Computed values

When N2O* → NO* + N* on EtCp-precovered Ru(0001) (1.9 EtCp/nm²) (periodic surface cell of 1.59 square nanometres) is calculated with harmonic transition-state theory on rev-vdW-DF2 (remark: this method missed its lab check on clean surfaces' barriers), the log10 of the forward rate constant in s⁻¹ (200 °C) is 11.4, the log10 of the forward rate constant in s⁻¹ (300 °C) is 11.7, the log10 of the forward rate constant in s⁻¹ (400 °C) is 11.9, the log10 of the backward rate constant in s⁻¹ (300 °C, per site at unit coverages) is -5.0 and the log10 of the reaction probability per collision from the gas (300 °C, if the layer doesn't block it) is 0.0.

We ran harmonic transition-state theory on RPBE//rev-vdW-DF2 on the Al(C2H5)Cl2* fragmentation step giving AlCl2* + C2H5* on a RhAl(110) slab with an Al/Rh mixed termination and found that its log10 of the forward rate constant in s⁻¹ (200 °C) is 7.8, its log10 of the forward rate constant in s⁻¹ (300 °C) is 8.5, its log10 of the forward rate constant in s⁻¹ (400 °C) is 9.0, its log10 of the backward rate constant in s⁻¹ (300 °C, per site at unit coverages) is 8.3 and its log10 of the reaction probability per collision from the gas (300 °C) is -2.7.

We ran harmonic transition-state theory on rev-vdW-DF2 on the splitting of surface-bound CH3CHCH2 into surface-bound CH3CHCH and one hydrogen adatom on the (001) face of beta-Mo2N terminated by molybdenum and nitrogen (remark: this method missed its lab check on barriers) and found that its log10 of the forward rate constant in s⁻¹ (200 °C) is 8.7, its log10 of the forward rate constant in s⁻¹ (300 °C) is 9.5, its log10 of the forward rate constant in s⁻¹ (400 °C) is 10.0, its log10 of the backward rate constant in s⁻¹ (300 °C, per site at unit coverages) is 7.0 and its log10 of the reaction probability per collision from the gas (300 °C) is 0.0.

We ran harmonic transition-state theory on r2SCAN+rVV10//rev-vdW-DF2 on CH3CO(ads) → CH3C(ads) + O(ads) on the Mo(111) surface (remark: the same calculation in rev-vdW-DF2 missed its lab check on barriers) and found that its log10 of the forward rate constant in s⁻¹ (200 °C) is 9.4, its log10 of the forward rate constant in s⁻¹ (300 °C) is 10.1, its log10 of the forward rate constant in s⁻¹ (400 °C) is 10.6 and its log10 of the backward rate constant in s⁻¹ (300 °C, per site at unit coverages) is -2.4.